{"compound": "melt-quenched amorphous InGaZnO4 (quench rate 3 K/ps)", "system": "Zn atom (bonded to 5 O at 1.99 to 2.20 Å), melt-quench model no. 1, without defects", "method": "LAK on r²SCAN geometries", "remark": "such values missed their lab check; a learned potential made the glass", "nuclear quadrupole coupling constant C_Q of ⁶⁷Zn [MHz]": -12.5}